Ru(0001), with a full layer of H in fcc hollows, tetrakis(ethylmethylamido)hafnium adsorbed, 1.01 nm² cell by r2SCAN+rVV10 (remark: crowded by its periodic images) → shortest distance from the molecule's H to the surface's Ru 2.87 Å, net Bader charge of the adsorbed molecule 0.12 e